| Compound | Space group | Case | Functional | Remark | Result |
|---|---|---|---|---|---|
| Rh(MeCp) adsorbed on Rh(211) precovered with 5.6 O per nm² | - | slab cell with a surface area of 1.07 nm² | rev-vdW-DF2 | the search may have missed a lower arrangement of the layer | total net Bader charge summed over the adsorbate atoms 0.44 e; ΔΦ_ads -1.17 eV; harmonic ν_max of the adsorbate 3159 cm⁻¹ |
| B1 MgO | - | point defect Pd_Mg, charge +1, spin 1/2, about D4h symmetry, nucleus: Mg with 6 O at 2.05 to 2.11 Å, 4.26 Å from the atom with the most spin, mean of 2 alike | r²SCAN on HSE06 geometries | the isotropic part lacks core polarization | isotropic HFCC of magnesium-25 -3.95 MHz; anisotropic ²⁵Mg hyperfine coupling constant b (A∥ = a + 2b) -0.58 MHz |
| W on Si's site near the interface of pseudomorphic Si0.75Ge0.25 on Si(001) | - | site with 4 bonded Si neighbours, 2.0 Å into Si from interface 1 | hybrid DFT (HSE06) | one site in one model | total spin magnetic moment (q = 0) 2 μ_B; length of the shortest bond formed by the W atom, with Si, charge state 0 2.442 Å; q_IAO(W), charge state 0 0.42 e; largest atomic Hirshfeld spin population, on W, charge state 0 1.56 μ_B |
| amorphous MgSiO3 with one added Mo atom | - | in charge state +1, E_F = (E_VBM + E_CBM)/2, averaged over the most favourable site per cell | DFT (r2SCAN) | not checked against measurements; a learned potential made the glass; the glass settled further in some cells | E_sol (ref. bulk Mo) 3.03 eV; formation energy with μ_Mo set to the energy of an isolated Mo atom -2.58 eV |
| encounter complex of HBr with Ir(acac)(CO) before the gas-phase oxidative addition forming IrH(acac)Br(CO) | - | singlet; acac: acetylacetonate | ωB97M-V//ωB97X-D3(BJ) | not checked against measurements | H − H(separated reactants) at 298 K -104.9 kJ mol⁻¹ |
| rutile TiO2 | - | point defect Mn_Ti, charge -1, spin 2, about D2h symmetry, nucleus: Mn with 6 O at 1.94 to 2.09 Å, part of the defect and with the most spin | r²SCAN on HSE06 geometries | transition-metal guests' couplings missed their lab check; the orbital term is left out, and may be large | ⁵⁵Mn Fermi contact parameter -106 MHz; axial hyperfine constant b(⁵⁵Mn) (A∥ = A_iso + 2b) 27.2 MHz |
| ligand stripping of Mo(N(CH3)2)2* to the mono-ligated Mo(N(CH3)2)* with N(CH3)2* left adsorbed on Si-terminated Mo5Si3(110) | - | - | r²SCAN+rVV10//rev-vdW-DF2 | the same calculation in rev-vdW-DF2 missed its lab check | transition-state energy relative to the adsorbed reactant 0.55 eV |
| near-interfacial Cu_i defect in an a-HfO2/a-InGaZn4O7 stack | - | 1.7 Å into amorphous InGaZn4O7 from interface 2, bonded to 4 O at charge +3 and to 3 O + 2 Zn at charge +1 | TASK | one site in one model; includes a wider rearrangement of the stack; the defect moves or rebonds away from this site; its depth differs with its charge | effective correlation energy U (negative for negative-U behavior), charge state +2 1.67 eV |
| monoclinic Ga2O3 | - | O_i–H_i, μ_tot(q = +2) = 1 μB, μ_tot(q = +1) = 0 μB | DD-r²SCAN | the pair isn't bound at some charges; such barriers missed their lab check, and real ones can be far lower | height of the crossing point above the initial-state minimum in the configuration coordinate diagram, electron capture at q = +2 0.66 eV; Marcus barrier for conduction-band electron capture by the +2 charge state 0.77 eV |
| [Ca(C3H2O4)(OH)(H2O)5]⁻ anion in water | - | capped trigonal prismatic, singlet, ligand bound by 1 carboxyl O; ligand, in any protonation state: malonate | ωB97M-V/SMD//B3LYP-D4 with no outer waters | - | E(HOMO) -9.590 eV; energy of the lowest unoccupied molecular orbital (which may be diffuse) 0.618 eV; ΔG_solv (implicit solvent) -337.0 kJ mol⁻¹; dipole moment (origin at the center of mass) 14.57 D |
| cubic Co | Fm-3m, cubic | C_i-N_i defect pair, pair at 2.65 Å in a cell of 108 lattice sites, bridged by 2 host atoms, 6 Co in the first shell of C, 6 in that of N | DFT (r2SCAN) | - | change in total relaxation volume on association of the two defects -0.3 Å³; max. displacement of a matrix atom 0.14 Å; partial charge on carbon from Bader analysis -0.93 e; shortest carbon-cobalt distance 1.84 Å; partial charge on nitrogen from Bader analysis -1.17 e; shortest nitrogen-cobalt distance 1.84 Å |
| unsupported (001) nanosheet comprising 6 cationic layers of antipolar Pbca-Hf0.5Zr0.5O2 | - | indexing cell: 10.0 × 5.2 × 5.1 Å, cation order: alternating Hf/Zr planes, biaxial strain: +3%, adsorbates: none | r²SCAN+rVV10 | not checked against measurements; it may have no barrier to the lower form; only metastable | average Bader charge on the cations of cation plane 1, counting from the surface of higher vacuum energy 2.59 e; average Bader charge on the cations of cation plane 2, counting from the surface of higher vacuum energy 2.66 e; average Bader charge on the cations of cation plane 3, counting from the surface of higher vacuum energy 2.67 e; average Bader charge on the cations of cation plane 4, counting from the surface of higher vacuum energy 2.67 e; average Bader charge on the cations of cation plane 5, counting from the surface of higher vacuum energy 2.66 e; average Bader charge on the cations of cation plane 6, counting from the surface of higher vacuum energy 2.59 e |
| AlH2I adsorbed on Al-terminated D023-ZrAl3(110) | - | - | optB88-vdW//rev-vdW-DF2 | the same calculation in rev-vdW-DF2 missed its lab check on binding energies | adsorption free energy in the harmonic approximation at 200 °C and 10 Pa -0.91 eV; adsorption free energy in the harmonic approximation at 300 °C and 10 Pa -0.64 eV; adsorption free energy in the harmonic approximation at 400 °C and 10 Pa -0.38 eV |
| diamond cubic Si | Fd-3m | Au on Si's site next to interstitial Mn, charge 0, spin 2, about Cs symmetry, nucleus: Au with 4 Si at 2.33 to 2.47 Å and 1 Mn at 2.54 Å, part of the defect, 2.54 Å from the atom with the most spin | PBEsol on HSE06 geometries | sensitive to the k-mesh | spin-up minus spin-down electron count in the atom's Voronoi cell -0.018 electrons |
| elementary step Si3H8* → SiH3SiH2* + SiH3* on the Si-terminated C54-TiSi2(111) slab bearing 5.9 I per nm² | - | slab cell with a surface area of 1.36 nm² | harmonic transition-state theory on rev-vdW-DF2 | this method missed its lab check on clean surfaces' barriers; the layer has a lower arrangement that the search missed; the layer rearranges into a higher form than its reference, and a lower one may exist | decadic logarithm of the reactive sticking coefficient at 300 °C in the absence of blocking by the layer -12.7 |
| second intermediate in the aqueous cleavage of the Si-O bond of Si(OSiH3)2(OH)-OH (a cluster model of SiO2) by F⁻ with NH4⁺ | - | 3 further explicit waters, etchant at 1 mol/L, its parts already together, associative path; at this point: adduct | ωB97M-V/SMD//B3LYP-D4 | - | Si-O Wiberg bond order (bond to the leaving group) 0.73; central Si atomic charge (IAO) 1.92 e; IAO partial charge of the leaving oxygen atom -0.91 e; Wiberg bond order (WBO) of the new silicon–fluorine bond 0.49 |
| triclinic ordered GeSe0.25S0.75 | P-1, triclinic | point defect C_Ge, ordered alloy, host site 2i (neighbors: 2 × S, 1 × Se, ⟨d⟩ = 2.47 Å) | DD-RSH-CAM | a charge may not be stable | lowest thermodynamically stable charge state -2 e |
| bond cleavage in SiI2CH3* to yield CH3* and SiI2* on the Si-terminated HfSi(210) slab (bulk cell with b < c < a) | - | - | optB88-vdW//rev-vdW-DF2 | the same calculation in rev-vdW-DF2 missed its lab check; only an estimate, as no saddle converged | transition-state energy relative to the adsorbed reactant 1.94 eV |
| monoclinic ZrO2 | P21/c | N on O's site next to Ti on Zr's site, charge 0, spin 1/2, on the O site with 3 Zr at a mean 2.09 Å, about C1 symmetry, nucleus: Ti with 6 O at 1.86 to 2.35 Å and 1 N at 1.96 Å, part of the defect, 1.96 Å from the atom with the most spin | r²SCAN on HSE06 geometries | transition-metal guests' couplings missed their lab check; this charge is never the stable one; the orbital term is left out, and may be large; in a test radical the isotropic part was over 25% off the all-electron value | dipolar hyperfine constant T for ⁴⁷Ti (A∥ = a_iso + 2T) -0.36 MHz |
| encounter complex in the gas-phase protolytic reaction of GaF3 with PH3 yielding Ga(PH2)F2 and HF | - | multiplicity = 1 | r²SCAN-D4//ωB97X-D3(BJ) | not checked against measurements | H − H(separated reactants) at 298 K -93.5 kJ mol⁻¹ |
| V_O–S complex near the a-Al2O3/a-InGaZnO4 interface | - | depth in a-Al2O3 = 0.4 Å, relative to interface 2 | TASK | one site in one model; a metastable level in HSE06; the defect moves or rebonds away from this site; includes a wider rearrangement of the stack; an unsure charge correction; its depth differs with its charge; the same calculation in HSE06 missed its lab check | (+6/+4) charge transition level above the a-InGaZnO4 VBM 0.97 eV |
| cubic Y2O3 | - | H_i–Al_Y, charge state +2, total spin 1/2, Y site with CN = 6 (avg. Y–O 2.28 Å), point group ≈ C1 | r²SCAN on HSE06 geometries | - | net unpaired spin on all aluminum atoms combined -0.01 electrons; net unpaired spin on all hydrogen atoms combined 0.00 electrons; net unpaired spin on all oxygen atoms combined 1.03 electrons; net unpaired spin on all yttrium atoms combined -0.03 electrons |
| the reaction Sc(N(CH3)2)3* → Sc(CH3NCH2)(N(CH3)2)2* + H* on Sc/Si-terminated ScSi(010) (axes c < a < b) | - | - | harmonic transition-state theory on rev-vdW-DF2 | this method missed its lab check on barriers; the barrier may be too low, as DFT didn't follow the whole path | log10 of the forward rate constant in s⁻¹ at 200 °C 5.7; log10 of the forward rate constant in s⁻¹ at 300 °C 6.9; log10 of the forward rate constant in s⁻¹ at 400 °C 7.7; 300 °C reverse rate constant per site at unit coverages, log10(k/s⁻¹) 1.0; log10 of the reaction probability per gas-surface collision at 300 °C 0.0 |
| Dy2O3 | Ia-3 | interstitial Co | DD-RSH-CAM | a lower state may be missing; less sure for a partly filled d or f shell; the host's gap may be too wide; this method missed its lab check | transition level ε(3+/2+) measured from the VBM 1.13 eV; transition level ε(3+/2+) measured down from the CBM 5.60 eV; transition level ε(2+/1+) measured from the VBM 4.58 eV; transition level ε(2+/1+) measured down from the CBM 2.15 eV |
| Si0.5Ge0.5(100)-(2×1), with one H on each dimer atom | - | etch step (*Ge)(*Si)GeH2 + H(g) → (*Ge)GeH3 + *Si• (H• breaking the Ge-Si back bond, from the Ge side; once the site has reacted with 1 H2), at a site with one Ge that starts bonded to H at 1.53, H at 1.54, Si at 2.39 and Ge at 2.43 Å, whose 2.39 Å bond breaks, 1.22 nm² cell | HSE06-D3(BJ)//r²SCAN+rVV10 with a ωB97M-V cluster correction | not checked against measurements; one random arrangement of the alloy | E(product) − E(separated reactants) -0.92 eV |
| hexagonal Ti3SiC2 | P6_3/mmc, hexagonal | scandium diffusion by exchange with a vacancy, Si-site substitutional–vacancy pair, vacancy also on the Si site | DFT (r2SCAN) | - | Bader charge on Sc in the most stable configuration 0.88 e; local magnetic moment on Sc in the most stable configuration 0.3 μ_B; relaxation volume in the lowest-energy state 7.9 Å³; d_min(Sc-Ti) in the lowest-energy configuration 2.76 Å; d_min(Sc-Si) in the lowest-energy configuration 2.95 Å |
| monoclinic P21/c ZrO2 with 6.25% cation-site Er doping and 1.56% of O sites vacant for charge compensation | - | -2% biaxial strain relative to the polar phase's (001) plane, lowest-energy orientation for this phase, one Zr30Er2O63 SQS cell | DFT (r2SCAN) | not checked against measurements | ΔE relative to the polar Pca2_1 film -28.0 meV per formula unit |
| TiN(100) with 3 Cl substituted for each N at 5.6 per nm², from the bare surface | - | recoil ejection of TiCl3 from the surface, TiCl3 launched as a whole along the outward normal, its Ti having 2 bonds to surface Cl and lying 1.39 Å below the outermost atom, 0.71 nm² surface cell, T = 0 K | r²SCAN molecular dynamics | not checked against measurements | outward translational energy of desorbed TiCl4 (estimated, 0.9268 eV recoil) 0.10 eV; outward translational energy of desorbed TiCl4 (estimated, 1.519 eV recoil) 0.39 eV; outward translational energy of desorbed TiCl4 (estimated, 2.531 eV recoil) 1.04 eV; outward translational energy of desorbed TiCl4 (estimated, 4.219 eV recoil) 2.06 eV |
| adlayer of atomic Ni on Ni/Si-terminated NiSi(010) (axes b < a < c) | - | slab cell with a surface area of 1.16 nm² | RPBE//rev-vdW-DF2 | not checked against measurements; the surface itself rearranges; at best metastable in rev-vdW-DF2; may be far too high, as forms that rebuild the surface were set aside | average formation energy per adsorbate at a coverage of 23.4 nm⁻², relative to bulk Ni 0.01 eV |
| [Y(C3H3O4)(H2O)7]2+ (solvent: water) | - | square antiprismatic, singlet, ligand bound by 1 carboxyl O, protonated at carboxyl O; ligand, in any protonation state: malonate | ωB97M-V/SMD//B3LYP-D4 with no outer waters | - | E(HOMO) -10.588 eV; energy of the lowest unoccupied molecular orbital (which may be diffuse) 0.372 eV; ΔG_solv (implicit solvent) -894.0 kJ mol⁻¹; dipole moment (origin at the center of mass) 16.56 D |
| adsorbate-free α-quartz SiO2(0001) terminated by siloxane bridges | - | etch step (*O)2SiF2 + HF(g) + HF(g) → (*O)SiF3 + *OH + HF(g) (HF breaking the Si-O back bond, with a second HF as the proton's relay; once the site has reacted with 2 HF), A_cell = 1.44 nm² | HSE06-D3(BJ)//r²SCAN+rVV10 | not checked against measurements | co-adsorption energy of the two reactant molecules (negative if bound) -0.70 eV; energy of the separated products relative to the separated reactants -0.24 eV; ΔE_r for the most favorable site identified (isolated reactants → isolated products) -0.50 eV; energy of reaction from infinitely separated reactants to surface-bound products prior to desorption -0.56 eV |
| 4H-SiC | - | point defect B_Si, site 2b, first coordination shell 4 × C, average site–C distance 1.89 Å | hybrid DFT (HSE06) | not checked against measurements | emission linewidth at room temperature for electron capture by the 0 charge state 0.64 eV |